* aqueous Si-N bond cleavage of SiF₂-NH in the SiF₂NH(SiH₂NH) ring (silicon nitride cluster model) by water, associative pathway in pure water, 3 extra explicit H2O: DLPNO-CCSD(T)/CBS//B3LYP-D4 plus ωB97M-V/SMD solvation (remark: this method missed its lab check; the change with temperature is unreliable; ωB97M-V's Si-N barriers are far below those from measured etch rates) log₁₀(k_TST/s⁻¹) per bond (pure H₂O, 80 °C) 6.1, log₁₀(k_TST/s⁻¹) per bond (pure H₂O, 160 °C) 5.7
* amorphous In-Ga-Zn-O (In:Ga:Zn = 4:1:1), O atom (bonded to 2 In, 1 Ga and 1 Zn; 3.68 Å from the defect) at an O vacancy with one H 4.1 Å away (charge -1; as H on metal; the missing O was bonded to 3 In and 1 Ga; the metals nearest to the vacant site are In at 1.6 Å, In at 1.7 Å, In at 2.5 Å, In at 3.3 Å and In at 3.4 Å): r²SCAN (remark: not checked against measurements; a learned potential made the glass; it may ionize in a larger cell; metals trap two of the electrons, and in HSE06 such forms are almost never as stable as charge +1; without the cell's charged background, about 0.2 eV higher per unit of positive charge; with the core hole its sign may differ) initial-state oxygen 1s core-electron binding energy minus its mean value in the film without defects 0.23 eV, ΔEB(O 1s, initial state) with respect to the same site in the defect-free cell 0.14 eV
* Al₃Nb in I4/mmm, point defect Pt_Nb, chemical-potential range limited by precipitation of the pure elements or by vacancies forming spontaneously, without other compounds as competing phases: r²SCAN (remark: not checked against measurements) defect formation energy of dissolved Pt, Nb-rich chemical potentials, bulk Pt reference 0.54 eV, defect formation energy of dissolved Pt, Al-rich chemical potentials, bulk Pt reference -1.39 eV
* SiH₂CH₃ on Si-terminated NbSi₂(101̄2) with 7.8 preadsorbed CH₃O per nm², cell cross-section 1.53 nm^2: optB88-vdW//rev-vdW-DF2 (remark: the same calculation in rev-vdW-DF2 missed its lab check on clean surfaces; the surface itself rearranges; an adsorbed state may be short-lived) reaction energy to form it from the gases CH₄, SiH₄ and H₂ 0.70 eV, ΔE_ads relative to the clean surface (positive = weaker adsorption) 1.34 eV
* 4H-CSi, B_Si–Mg_Si complex, 4H polytype, charge +1, spin 1, on the quasi-cubic site of Si and the quasi-cubic site of Si, about C1 symmetry, nucleus: B with 4 C at 1.62 to 1.82 Å, part of the defect, 3.62 Å from the atom with the most spin: HSE boron-11 quadrupole coupling constant (QCC) 2.09 MHz, quadrupolar asymmetry parameter ηQ 0.29, net spin within the atom's Voronoi cell 0.000 electrons
* one Mn adatom on monolayer WS₂ stretched biaxially by 1.5%: r²SCAN+rVV10 (remark: may depend on the cell and k-mesh; functionals disagree on its spin) d_min(adatom–S) at the lowest-energy adsorption site 2.51 Å, height above the topmost atom of the clean surface at the most stable adsorption site 1.66 Å, Bader charge in the ground-state adsorption site 0.72 e, Hirshfeld spin moment (absolute value) of the adsorbed atom at its global-minimum adsorption site 5.26 μB
* Si–O bond cleavage in SiF₃-OSi(OH)₃ (a cluster model of SiO₂) by H₃PO₄ in aqueous solution, extra explicit waters: 2, etchant: 1 M, mechanism: associative: ωB97M-V/C-PCM//B3LYP-D4 (remark: this method missed its lab check) free energy of the pre-reaction complex with respect to the isolated reactants at 25 °C 13.0 kJ/mol, Gibbs free energy of the first transition state (Si-O bond formation) relative to the separated reactants at 25 °C 14.2 kJ/mol, ΔG(INT1, adduct) at 25 °C relative to separated reactants -2.3 kJ/mol, Gibbs free energy change ΔG on going from the separated reactants to the second TS (Si–O bond formation) at 25 °C 27.9 kJ/mol, ΔG of the second intermediate vs. separated reactants (adduct, 25 °C) 10.5 kJ/mol, Gibbs free energy of TS3 (2 H transfers) relative to the separated reactants at 25 °C 47.6 kJ/mol
* W(110) (clean), band of the skeletal bend at CH bonded to two C and two W (mixed with the skeletal bend at C bonded to two C, N and two W; one mode per cell) at the reacting site after the step aniline → NHPh* + H* (aniline dissociates at a bond to H), supercell cross-section 1.1 nm²: r²SCAN+rVV10 (remark: the product may have lower forms) relative contribution of the named vibration to the band 19 %
* amorphous Ga-Zn-O with Ga:Zn = 5:1, O atom (bonded to 3 Ga; 2.94 Å from the defect) at an O vacancy with one H 2.2 Å away (charge -1; as H on metal; the missing O was bonded to 2 Ga and 1 Zn; the metals nearest to the vacant site are Ga at 1.4 Å, Ga at 1.6 Å, Zn at 2.4 Å, Ga at 2.7 Å and Zn at 3.1 Å): r²SCAN (remark: not checked against measurements; a learned potential made the glass; metals trap two of the electrons; without the cell's charged background, about 0.2 eV higher per unit of positive charge; with the core hole its sign may differ) initial-state oxygen 1s core-electron binding energy minus its mean value in the film without defects 0.15 eV, ΔEB(O 1s, initial state) with respect to the same site in the defect-free cell -0.31 eV
* SiHCl₃* → SiHCl₂* + Cl* on Ni-precovered, Si-terminated NiSi₂(111) (15.6 Ni/nm²), cell cross-section 1.15 nm^2: r²SCAN+rVV10//rev-vdW-DF2 (remark: the same calculation in rev-vdW-DF2 missed its lab check on clean surfaces' barriers; a reactant or product has no intact minimum) transition-state energy relative to the separately adsorbed products 0.84 eV, transition-state level on the energy profile, with the gas-phase reactant as zero -1.53 eV, coverage-induced shift of the transition-state energy from its clean-surface value, both relative to the gas phase -1.76 eV
* amorphous In-Zn-O with In:Zn = 1:3, Zn atom (bonded to 4 O; 3.31 Å from the defect) at an O vacancy holding one H (charge +1; as H on metal; the missing O was bonded to 1 In and 3 Zn; nearest metals Zn at 1.8 Å, Zn at 2.0 Å, In at 2.4 Å, Zn at 2.5 Å and Zn at 3.0 Å): r²SCAN (remark: not checked against measurements; a learned potential made the glass; without the cell's charged background, about 0.2 eV higher per unit of positive charge; with the core hole its sign may differ) initial-state zinc 1s core-electron binding energy minus its mean value in the film without defects 0.04 eV, ΔEB(Zn 1s, initial state) with respect to the same site in the defect-free cell 0.13 eV
* TeZn in F4̄3m, Al_Zn–P_Te complex, charge 0, C3v symmetry, local vibrational mode: the highest of 6 found about its light atoms, shared by the defect's Al and P: RPBE at r²SCAN's lattice (remark: the defect has a further local mode, which wasn't calculated; further local modes may be missing) ω_harm (64-site cell, 1 k-point) 420 cm^-1
* α-AlF₃(011̄2) at the hexacoordinated surface site, ligand transfer F* + BBr3 → Br* + BFBr2, which hands Br to a top Al atom (originally bonded to 6 F), 1.92 nm^2 surface supercell: HSE06-D3(BJ)//r²SCAN+rVV10 (remark: not checked against measurements) energy of the lowest-energy bound state located relative to the separated reactants -1.47 eV, E(separated products) − E(most strongly bound state found) 1.11 eV
* reaction NiCp(NO)(g) + 5/2 N2H4(g) → Ni(s) + 5 HCN(g) + 5 H2(g) + NO(g): ωB97M(2) with measured sublimation enthalpies (remark: the same calculation in ωB97M-V missed its lab check) ΔH(298 K) of reaction 4.41 eV
* reaction Co(tmeda)Cl* → Co(tmeda)* + Cl* on Co/Si-terminated CoSi2(110), tmeda: tetramethylethylenediamine: harmonic transition-state theory on rev-vdW-DF2 (remark: this method missed its lab check on barriers; only an estimate, as no saddle converged) base-10 logarithm of the forward reaction rate constant in s⁻¹ at 200 °C 11.3, base-10 logarithm of the forward reaction rate constant in s⁻¹ at 300 °C 11.5, base-10 logarithm of the forward reaction rate constant in s⁻¹ at 400 °C 11.7, log₁₀(k_−1/s⁻¹), reverse step, per site with θ = 1 for each reacting adsorbate, T = 300 °C 5.9
* OH-terminated m-HfO₂(1̄11) (terminal OH: 2.3 nm⁻², bridging OH: 2.3 nm⁻²), C atom (in C5H12CuSi; bonded to 3 H and Si; one of 3 alike) of the adsorbed product of the step O-H* + Cu(hfac)(vtms) → O-Cu(vtms)* + Hhfac (vtms = vinyltrimethylsilane), coverage = 0.76/nm2: HSE06 ΔSCF on r²SCAN+rVV10 geometries (remark: its lab check passed, but had no case like this; the product may have lower forms) EB(C 1s) (adsorbate-free surface E_vac = 0, calibrated to one experimental line) 289.51 eV
* otherwise H-terminated Si(110), reaction Si2H6(g) → SiH3* + SiH3* (dissociative adsorption) at two top atoms that face each other across a trough (bare Si and bare Si), periodic surface cell, 1.25 nm²: r²SCAN+rVV10 Si-Si distance at the transition state (a bond that the reaction forms, shorter of two) 2.75 Å, Si-Si distance at the transition state (a bond that the reaction forms, longer of two) 2.96 Å, transition-state interatomic distance of the Si–Si bond broken in the reaction 2.44 Å, lower bound on the imaginary mode frequency at the first-order saddle point 271 cm^-1
* near-interfacial V_O defect with one S atom added, a-HfO₂ on a-In₃GaZn₂O₈, 0.1 Å from interface 1 on the amorphous HfO₂ side: r²SCAN (remark: one site in one model; a metastable level in HSE06; the glass itself may hold the carrier; the defect moves or rebonds away from this site; includes a wider rearrangement of the stack; its depth differs with its charge; the same calculation in HSE06 missed its lab check) (+4/+3) charge transition level above the a-In₃GaZn₂O₈ VBM 1.08 eV
* gas-phase reaction WCl5 + Si(OH)(OSiH3)3 → W(OH)Cl4 + SiCl(OSiH3)3, second reactant: a molecular model of a lone silanol; surface modeled: silica: ωB97M-V//ωB97X-D3(BJ) (remark: not checked against measurements; strong spin-orbit coupling is left out) reaction free energy ΔG at 100 °C and 1 bar -8.2 kJ/mol, reaction free energy ΔG at 200 °C and 1 bar -9.0 kJ/mol, reaction free energy ΔG at 300 °C and 1 bar -9.8 kJ/mol, reaction free energy ΔG at 400 °C and 1 bar -10.6 kJ/mol
* zinc-blende AsGa in F4̄3m, point defect Taᵢ, defect conc. 1E20/cm3, q = +2, 3 unpaired e⁻, excl. free-carrier scattering: HSE06 (partly with r²SCAN force constants) + T-matrix and Boltzmann transport (remark: the same calculation in r2SCAN missed its lab check on dopants that give free carriers; the defect's scattering is probably a little low; leaves out scattering by the defect's spin or reorientation) mode-averaged phonon-defect scattering rate at 0.5 THz with only the interatomic force constants (IFCs) perturbed 0.014 ns⁻¹, mode-averaged phonon-defect scattering rate at 1 THz with only the interatomic force constants (IFCs) perturbed 0.28 ns⁻¹, mode-averaged phonon-defect scattering rate at 1.5 THz with only the interatomic force constants (IFCs) perturbed 3.0 ns⁻¹, mode-averaged phonon-defect scattering rate at 2 THz with only the interatomic force constants (IFCs) perturbed 62 ns⁻¹, mode-averaged phonon-defect scattering rate at 3 THz with only the interatomic force constants (IFCs) perturbed 100 ns⁻¹, mode-averaged phonon-defect scattering rate at 4 THz with only the interatomic force constants (IFCs) perturbed 97 ns⁻¹
* wurtzite AlN, Be_Al–Ti_Al complex, charge 0, atom: N with 1 Ti at 1.88 Å, 2 Al at 1.89 Å and 1 Be at 1.93 Å, 1.9 Å from the defect: r²SCAN ΔSCF (remark: such values missed their lab check) ΔEB(N 1s) relative to the perfect crystal -0.18 eV, initial-state contribution to the N 1s core-level shift relative to the perfect crystal 0.23 eV, final-state term of the N 1s CLS (referenced to the defect-free bulk) -0.41 eV
* HfO₄Zr in Pc, Ga_Hf–La_Zr complex, polar orthorhombic phase, Hf and Zr in alternate (001) planes, charge -1, spin 1/2, about C1 symmetry, nucleus: Zr with 7 O at 2.05 to 2.30 Å, 2.15 Å from the atom with the most spin: HSE (remark: this charge is never the stable one) CQ(⁹¹Zr) 36.3 MHz, quadrupolar asymmetry parameter ηQ 0.10, net spin within the atom's Voronoi cell -0.019 electrons, spin-up minus spin-down s occupation in the atom's PAW sphere -0.003 electrons, site-projected net spin of p character (PAW sphere) -0.001 electrons, d-projected spin magnetization within the atom's PAW sphere -0.015 electrons
* F at the (21-31) twin boundary in hcp Ru, 1.07 solute atoms per nm²: RPBE (remark: the same calculation in r2SCAN missed its lab check) minimum segregation energy over all sites, relative to the most stable bulk Ru site (negative if bound) -2.03 eV
* SiH₄* → SiH₃* + H* on acac-precovered Mo(321) (1.8 acac/nm²), 1.67 nm² cell, acac: acetylacetonate: RPBE//rev-vdW-DF2 (remark: the layer has a lower arrangement that the search missed) transition-state energy relative to the separately adsorbed products 1.62 eV, transition-state level on the energy profile, with the gas-phase reactant as zero -0.71 eV
* clean NiAl(110), ordered monolayer of the thiol C6HF5S (R-SH → RS* + ½ H2, R = pentafluorophenyl), packing density 2.89 molecules/nm², 1 per supercell: rev-vdW-DF2 (remark: this kind of calculation missed its lab check) ML thickness (top atom of uncoated substrate to top atom of film, leaving out H) 5.9 Å
* amorphous In2O3, In atom (bonded to 6 O at 2.12 to 2.26 Å), defect-free, quenched sample 6: r²SCAN (remark: such values missed their lab check, which had only other elements; a learned potential made the glass) ¹¹⁵In NQCC (C_Q) 169 MHz, ηQ 0.52
* N on O's site with added H near the interface of amorphous Al2O3 on β-Ga2O3(-201), β-Ga₂O₃, 3.3 Å from interface 1: HISS (remark: one site in one model; the passivant doesn't stay bonded at the defect; the same calculation in HSE06 missed its lab check) defect transition energy (+3/+2) measured upward from the top of the β-Ga₂O₃ valence band 1.86 eV, defect transition energy (+3/0) measured upward from the top of the β-Ga₂O₃ valence band 1.85 eV
* interface diffusion of Al along the Rh(111)‖3C-SiC(111) coincidence interface (Si-terminated 3C-SiC), surface cell ratio 4:3, misorientation 30°, ε1 = 0.7% and ε2 = 0.7% in SiC: GGA-PBEsol (remark: the same calculation in r2SCAN missed its lab check; an idealized interface) [1̄01] diffusion activation energy, migration plus any defect formation 3.35 eV, [12̄1] diffusion activation energy, migration plus any defect formation 3.35 eV, activation energy in the easiest direction minus the bulk value -0.46 eV, activation energy in the easiest direction minus the bulk value, plus the segregation energy -0.54 eV
* Sb in R3̄m, cleavage along the (011̄2) plane, A7 structure, cleaved between atomic layers separated by 2.92 Å: r²SCAN number of broken bonds per unit area 10.0 per nm², longitudinal elastic constant normal to the plane 110 GPa
* SiH₂I₂/Si-terminated TaSi₂(101̄2) with an I precoverage of 6.5 nm⁻², cell cross-section 1.53 nm^2: r²SCAN+rVV10//rev-vdW-DF2 (remark: the same calculation in rev-vdW-DF2 missed its lab check on clean surfaces; the surface itself rearranges; an adsorbed state may be short-lived; it may split as it lands; the search may have missed a lower arrangement of the layer; it binds differently on the clean surface) ΔE_ads relative to the clean surface (positive = weaker adsorption) 0.59 eV
* a Ga dangling bond (backed by three N) with Si in place of the Ga near the interface of SiO2 on the polar faces of Al0.25Ga0.75N, 0.5 Å into the Al0.25Ga0.75N from interface 1, the metal face, (0001), of Al0.25Ga0.75N against SiO2: HSE (remark: one site in one model; a nearby site is lower; a lower state of another sort isn't counted; this method missed its lab check) thermodynamic charge-state transition energy (+2/+1) from the valence band top of Al₀.₂₅Ga₀.₇₅N 2.03 eV
* gaseous CoMe(CO)3, name: tricarbonyl(methyl)cobalt: binary-encounter-Bethe (BEB) theory on G0W0 levels//ωB97X-D3(BJ) (remark: not checked against measurements; a ground state's spin is unsure) rate coefficient for ionization by electron impact (Maxwell–Boltzmann distribution, k_BT_e = 2 eV) 5.2e-16 m³/s, rate coefficient for ionization by electron impact (Maxwell–Boltzmann distribution, k_BT_e = 3 eV) 3.3e-15 m³/s, rate coefficient for ionization by electron impact (Maxwell–Boltzmann distribution, k_BT_e = 5 eV) 1.9e-14 m³/s, rate coefficient for ionization by electron impact (Maxwell–Boltzmann distribution, k_BT_e = 10 eV) 1e-13 m³/s